DFT results

* reaction C2H4* → 2 CH2* on Al-terminated D023-ZrAl3(110): rev-vdW-DF2 C-C distance in the transition state (breaking bond) 2.31 Å, magnitude of the transition state's imaginary frequency (rigid slab) 406 cm-1, net Bader charge on the adsorbate in the transition state -1.80 e, zero-point correction to the forward barrier -0.11 eV
* gallium nitride, Mn–N defect pair (Mn_Ga–N_i), charge -1, spin 2, about Cs symmetry, nucleus: N with 1 N at 1.41 Å, 2 Ga at 1.85 to 2.02 Å and 1 Mn at 1.92 Å, part of the defect, 1.92 Å from the atom with the most spin, mean of 2 alike: PBEsol on HSE06 geometries isotropic ¹⁴N hyperfine coupling a 0.28 MHz, axial ¹⁴N hyperfine coupling b (A∥ = a + 2b) -1.16 MHz, quadrupole coupling eQVzz/h of ¹⁴N 3.37 MHz, net spin on the atom (in its Voronoi cell) -0.027 electrons
* clean wurtzite ZnO(10-10) slab, ordered monolayer of the amine C8H19N (R-NH2 → RNH2*, R = octyl): r2SCAN+rVV10 on rev-vdW-DF2 geometries (remark: this kind of calculation missed its lab check) packing density with the lowest energy per molecule (out of 2.98, 3.98 and 4.47) 2.98 molecules/nm²
* clean (110)-oriented GaP surface, neutral Ge atom on Ga's site, 1.25 nm² cell: r2SCAN+rVV10 mean length of the Ge atom's bonds to the host (in the top atomic layer) 2.35 Å, mean length of the Ge atom's bonds to the host (in the second atomic layer) 2.35 Å, mean length of the Ge atom's bonds to the host (in the third atomic layer) 2.35 Å, mean length of the Ge atom's bonds to the host (in the fourth atomic layer) 2.35 Å, mean length of the Ge atom's bonds to the host (in the sixth atomic layer) 2.38 Å